Computed values

clean Rh(111), Cl atom (bonded to Al) of intact adsorbed AlMeCl2, coverage 1.01 × 10¹⁴ cm⁻²
functional: RPBE ΔSCF on r²SCAN+rVV10 geometries
remark: its lab check passed, but had no case like this
Cl 2p3/2 binding energy (referenced to the Fermi level, calibrated to one measured line): 198.37 eV

rutile TiO2 (space group P42/mnm), interstitial Ar, in the growth that favours it most, with chemical potentials relative to the elements of 0 eV for Ar
functional: r²SCAN with HSE06 band edges
remark: a lower state may be missing; the guest may have taken a host atom's site; not checked against measurements
formation energy at the VBM for charge state +2: 3.48 eV
energy of defect formation with the Fermi level at the gap centre: 6.85 eV

methylated amorphous SiO2 (a model of SiOCH), with 2.8 Si-CH3 and 1.4 OH per nm², reaction O-H* + Hf(NEtMe)4 → O-Hf(NEtMe)3* + HNEtMe (Hf(NEtMe)4 = tetrakis(ethylmethylamido)hafnium), 1.45 nm² cell
functional: rev-vdW-DF2//r²SCAN+rVV10
remark: not checked against measurements; one patch of a glass that a learned potential made; the slab may have a lower form
reaction energy with the products still adsorbed, referenced to the separated reactants: -2.27 eV
reaction energy between isolated reactants and isolated products: -1.34 eV
overall reaction energy, separated reactants to separated products (annealed surface): -1.52 eV
by-product desorption energy: 0.93 eV

low-density amorphous InGaZnO₄ (5.24 g/cm³), H atom (neighbours Zn at 1.57 Å (which has 2 O), In at 2.09 Å (4 O); nearest O at 2.77 and 2.82 Å) at an O vacancy holding one H (charge -1; as H on metal; the missing O was bonded to 1 In and 2 Zn; nearest metals In at 1.7 Å, Zn at 1.8 Å, Zn at 1.9 Å, Zn at 2.5 Å and Zn at 3.2 Å)
functional: HSE06 on r²SCAN geometries
remark: such values missed their lab check, which had only other elements; a learned potential made the glass; metals trap two of the electrons, and in HSE06 such forms are almost never as stable as charge +1
C_Q (e²qQ/h) of ²H: 0.066 MHz
ηQ: 0.26

bare α-Al2O3(0001), Si atom (in SiH3; bonded to 3 H, and to O of the surface) of reacted SiH3Cl (split into SiH3 (on O) and Cl (on Al)), coverage 0.73 per nm²
functional: HSE06 ΔSCF on r²SCAN+rVV10 geometries
remark: not checked against measurements; other products may be lower
Si 2p3/2 BE shift from the gas-phase SiH₃Cl value for Si with bonds to 3 H and Cl: -1.60 eV

wurtzite aluminum nitride, Y at the Al position (Y_Al)
functional: r²SCAN with HSE06 band edges + a polaron self-interaction correction
remark: such peaks were too low in GaN
emission peak energy for radiative electron capture in charge state +1: 4.46 eV

gaseous Sb(NH2)3⁺, doublet, cation of: triamidoantimony
functional: ωB97X-D3(BJ)
Sb partial atomic charge (Hirshfeld): 0.77 e
net charge of each amido ligand from Hirshfeld population analysis: 0.08 e
Hirshfeld spin population on the Sb atom: 0.34
sum of Hirshfeld atomic spin populations within each NH2 ligand: 0.22

a-HfO₂ with an OH site density of 6.7 sites/nm², reaction O-H* + Hf(MeCp)2Me(OMe) → O-Hf(MeCp)2Me* + MeOH (Hf(MeCp)2Me(OMe) = methoxo(methyl)bis(methylcyclopentadienyl)hafnium), slab cell with a surface area of 1.19 nm²
functional: HSE06-D3(BJ)//r²SCAN+rVV10
remark: not checked against measurements; one patch of a glass that a learned potential made
reaction energy with the products still adsorbed, referenced to the separated reactants: -0.99 eV
reaction energy between isolated reactants and isolated products: -0.33 eV
overall reaction energy, separated reactants to separated products (annealed surface): -0.93 eV
by-product desorption energy: 0.67 eV

MoF₅/MoSi₂(110) (tetragonal phase, Mo/Si-terminated)
functional: RPBE//rev-vdW-DF2
remark: the same calculation in rev-vdW-DF2 missed its lab check
adsorption energy ΔE_ads (exothermic negative): -2.13 eV
ΔEf (vs. Mo(s), HF(g), H₂(g)): -2.80 eV

a-In–Ga–Zn–O with cation ratio In:Ga:Zn = 2:1:1, O atom (neighbours Zn at 1.92 Å (which has 4 O), In at 2.12 Å (5 O), In at 2.14 Å (6 O), In at 2.56 Å (6 O)), quenched, defect-free, sample ID 2
functional: HSE06 ΔSCF on r²SCAN geometries
remark: not checked against measurements; a learned potential made the glass
XPS chemical shift ΔEb of the O 1s level relative to its mean in the defect-free film: -0.20 eV

amorphous HfO₂ film on amorphous SiO₂, Hf atom (bonded to 5 O at 1.94 to 2.15 Å; 2.2 Å from the defect's centre; 0.8 Å into the amorphous HfO2 from the interface) at an O vacancy (charge +1; spin moment 1 μB; 2.7 Å into the amorphous HfO2 from the interface) in a stack
functional: PBEsol ΔSCF on HSE06 geometries
remark: atoms' shifts narrowly missed their lab check; one small model of the interface; includes a wider rearrangement of the stack; the frozen core made Hf's shifts 21% too large in test molecules
initial-state component of the Hf 4f binding-energy shift, referenced to the average peak position inside the pristine a-HfO₂: 0.13 eV

water-induced Si–C bond rupture in a low-κ organosilicate modeled as a Si(OSiH₃)₃-CH₃ cluster in aqueous solution, competing associative path, not the lowest found, 3 extra explicit waters, pure water
functional: PBE0-D3(BJ)/SMD//B3LYP-D4
remark: this method missed its lab check
effective activation Gibbs energy at 25 °C (maximum rise above the lowest preceding minimum, reactants included): 203.6 kJ mol⁻¹